DFT results

* barium germanide Ba$_{2}$Ge$_{3}$ (space group #63): DFT (r2SCAN) mean Bader charge (Ba) 1.17 e, mean Bader charge (Ge) -0.78 e
* barium cadmium germanide BaCdGe (space group #194): DFT (r2SCAN) mean Bader charge (Ba) 1.29 e, mean Bader charge (Cd) -0.13 e, mean Bader charge (Ge) -1.16 e
* RuIr2 (space group I4/mmm): DFT (r2SCAN) mean Bader charge (Ru) 0.30 e, mean Bader charge (Ir) -0.15 e
* Ti3NiBi (space group P21/m): DFT (r2SCAN) mean Bader charge (Ti) 0.98 e, mean Bader charge (Ni) -1.49 e, mean Bader charge (Bi) -1.44 e
* ZrMn6Al6 (space group Imm2): DFT (r2SCAN) mean Bader charge (Zr) 1.42 e, mean Bader charge (Mn) -0.68 e, mean Bader charge (Al) 0.45 e
* C22H40N6NiO2 (space group P-1): r2SCAN+rVV10 mean Bader charge (N) -1.23 e, mean Bader charge (H) 0.05 e, mean Bader charge (Ni) 1.21 e, mean Bader charge (C) 0.31 e, mean Bader charge (O) -1.29 e
* magnesium hafnium carbide MgHf$_{2}$C (space group #166): DFT (r2SCAN) mean Bader charge (Mg) 1.04 e, mean Bader charge (Hf) 0.64 e, mean Bader charge (C) -2.32 e
* Sr-Ag-Sn compound Sr$_{2}$Ag$_{3}$Sn (space group #26): DFT (r2SCAN) mean Bader charge (Sr) 1.37 e, mean Bader charge (Ag) -0.67 e, mean Bader charge (Sn) -0.73 e
* hafnium telluride Hf$_{2}$Te$_{3}$ (space group #148): r2SCAN+rVV10 mean Bader charge (Hf) 1.57 e, mean Bader charge (Te) -1.05 e
* Sr-Au-In-Sn compound Sr$_{2}$Au$_{3}$In$_{4}$Sn (space group #115): DFT (r2SCAN) mean Bader charge (Sr) 1.44 e, mean Bader charge (Au) -1.18 e, mean Bader charge (In) 0.21 e, mean Bader charge (Sn) -0.20 e
* sodium titanium vanadium telluride NaTiVTe$_{4}$ (space group #1): r2SCAN+rVV10 mean Bader charge (Na) 0.85 e, mean Bader charge (Ti) 1.50 e, mean Bader charge (V) 1.14 e, mean Bader charge (Te) -0.87 e
* Cu2 S1 Te2 Zr1 (space group #12): DFT (r2SCAN) mean Bader charge (Cu) 0.20 e, mean Bader charge (Zr) 1.86 e, mean Bader charge (Te) -0.61 e, mean Bader charge (S) -1.05 e
* NiCuAu4 (space group C2/m): DFT (r2SCAN) mean Bader charge (Ni) 0.33 e, mean Bader charge (Cu) 0.34 e, mean Bader charge (Au) -0.17 e
* CsKTeO3 (space group P-3m1): DFT (r2SCAN) mean Bader charge (Cs) 0.85 e, mean Bader charge (K) 0.87 e, mean Bader charge (Te) 2.11 e, mean Bader charge (O) -1.28 e
* K3TlIn2I6 (space group C2/m): r2SCAN+rVV10 mean Bader charge (K) 0.82 e, mean Bader charge (Tl) 0.60 e, mean Bader charge (In) 0.64 e, mean Bader charge (I) -0.73 e
* Cr5Rh6Al (space group Immm): DFT (r2SCAN) mean Bader charge (Cr) 0.85 e, mean Bader charge (Rh) -1.04 e, mean Bader charge (Al) 2.00 e
* strontium aluminum silicide Sr$_{2}$AlSi (space group #11): DFT (r2SCAN) mean Bader charge (Sr) 1.30 e, mean Bader charge (Al) -0.29 e, mean Bader charge (Si) -2.32 e
* Y-Ir-Zn compound YIr$_{3}$Zn$_{2}$ (space group #191): DFT (r2SCAN) mean Bader charge (Y) 1.90 e, mean Bader charge (Ir) -0.86 e, mean Bader charge (Zn) 0.33 e
* Y-Ag-Zn compound Y$_{3}$Ag$_{4}$Zn$_{4}$ (space group #71): DFT (r2SCAN) mean Bader charge (Y) 1.68 e, mean Bader charge (Ag) -0.79 e, mean Bader charge (Zn) -0.47 e
* Rb3LiPu2Se6 (space group C2/m): r2SCAN+rVV10 mean Bader charge (Rb) 0.79 e, mean Bader charge (Li) 0.91 e, mean Bader charge (Pu) 1.84 e, mean Bader charge (Se) -1.16 e
* Y-Pt-Ga compound Y$_{3}$Pt$_{7}$Ga$_{4}$ (space group #12): DFT (r2SCAN) mean Bader charge (Y) 1.82 e, mean Bader charge (Pt) -1.03 e, mean Bader charge (Ga) 0.43 e
* LuPtGa (space group Pnma): DFT (r2SCAN) mean Bader charge (Lu) 1.72 e, mean Bader charge (Pt) -1.84 e, mean Bader charge (Ga) 0.12 e
* Sc2TiTe4 (space group C2/m): r2SCAN+rVV10 mean Bader charge (Sc) 1.65 e, mean Bader charge (Ti) 1.30 e, mean Bader charge (Te) -1.15 e
* B3 Li3 Nd2 O9 (space group #14): DFT (r2SCAN) mean Bader charge (Li) 0.90 e, mean Bader charge (Nd) 2.29 e, mean Bader charge (B) 2.40 e, mean Bader charge (O) -1.61 e
* C$_{22}$H$_{30}$CuN$_{4}$O$_{14}$S$_{2}$ (space group #2): r2SCAN+rVV10 mean Bader charge (N) -1.33 e, mean Bader charge (H) 0.35 e, mean Bader charge (Cu) 1.16 e, mean Bader charge (C) 0.23 e, mean Bader charge (O) -1.31 e, mean Bader charge (S) 3.38 e
* CeNiAl (space group P-62m): DFT (r2SCAN) mean Bader charge (Ce) 1.17 e, mean Bader charge (Ni) -1.75 e, mean Bader charge (Al) 0.58 e
* Cd1 Ge2 O5 (space group #2): DFT (r2SCAN) mean Bader charge (Cd) 1.40 e, mean Bader charge (Ge) 2.53 e, mean Bader charge (O) -1.29 e
* CaLaMg2Ag4 (space group R-3m): DFT (r2SCAN) mean Bader charge (Ca) 1.37 e, mean Bader charge (La) 1.37 e, mean Bader charge (Mg) 1.35 e, mean Bader charge (Ag) -1.36 e
* pyrochlore Tb$_{2}$Ti$_{2}$O$_{7}$: DFT (r2SCAN) mean Bader charge (Tb) 2.22 e, mean Bader charge (Ti) 2.38 e, mean Bader charge (O) -1.32 e
* C$_{13}$H$_{18}$N$_{2}$O$_{2}$S (space group #2): r2SCAN+rVV10 mean Bader charge (C) 0.03 e, mean Bader charge (H) 0.06 e, mean Bader charge (O) -1.39 e, mean Bader charge (N) -0.92 e, mean Bader charge (S) 3.17 e
* CaNi5Al7 (space group Imm2): DFT (r2SCAN) mean Bader charge (Ca) 1.28 e, mean Bader charge (Ni) -1.85 e, mean Bader charge (Al) 1.14 e
* Y-Nb-Pt compound Y$_{2}$NbPt$_{9}$ (space group #123): DFT (r2SCAN) mean Bader charge (Y) 1.80 e, mean Bader charge (Nb) 1.75 e, mean Bader charge (Pt) -0.60 e